At the r²SCAN+rVV10 level, Zr2Pt2Se7Te (space group P3m1) (+1.5% uniaxial strain along [1-100]) shows a density of electronic states g(E) within roughly 0.4 eV on either side of the Fermi level of 0.215 states/eV per atom.